DFT results

| compound | system | method | distance between Cu and Cl [Å] | shortest Cu–C distance [Å] |
|---|---|---|---|---|
| gaseous CuCl(vtms)⁺ | doublet, rearranged, cation of: chloro(vinyltrimethylsilane)copper | ωB97X-D3(BJ) | 2.069 | 2.118 |